Computed values

compound  symmetry  case  theory  remark  result
monoclinic Ag1 As2 Na2  C2/m, #12  -  HSE06  -  calculated band gap Eg 0.0 eV
rhombohedral Ag1 O6 Ta1 W1  R3, #146  -  HSE06  -  calculated Eg^dir 3.12 eV
CaSnO3  C2/m  (131) surface  r2SCAN  -  surface energy σ 0.7 J m-2
cubic N4 Y1 Zr3  Pm-3m, #221  (100) facet, sites: 1  RPA, on RPBE's structures  -  RPA adsorption energy of H -0.50 eV
orthorhombic Ag2 Br1 N1 O3  Pnma, #62  -  r2SCAN  -  magnetic moment per atom 0.0 μ_B/atom
orthorhombic Gd5 O12 Y3  I212121, #24  -  r2SCAN  -  shear modulus 61 GPa; elastic modulus 161 GPa
orthorhombic Si4 Ti3  Cmcm, #63  -  r2SCAN  -  bulk modulus B 142 GPa
Hf4O  Cmce  (041) surface  r2SCAN  on (041), next to Hf  DFT-r2SCAN reaction barrier for N2 dissociation from the adsorbed molecular precursor 0.25 eV; energy of dissociatively adsorbed N2 with adjacent fragments, using the r²SCAN functional -8.03 eV; TS energy for N2 bond scission calculated with the r2SCAN meta-GGA -3.670 eV
Sc3MoN4  Pm-3m  -  HSE06  -  calculated band gap Eg 0.8 eV
orthorhombic Hf1 La2 Se5  Pnma, #62  -  HSE06 with spin-orbit coupling where it matters, averaged at 300 K, over all directions  -  HSE06 mean hole effective mass mh* 0.47 mₑ
Ca3Fe12Ti16VO48  R3  -  r2SCAN+U  the magnetic order is undecided  largest atom-resolved magnetic moment 3.43 μB; μ_0M_s 0.38 T; lowest energy among non-FM spin configurations, referenced to FM -2 meV per magnetic atom
triclinic O8 Sn1 Zr3  P1, #1  -  DD-RSH-CAM with spin-orbit coupling  -  calculated band gap Eg 6.2 eV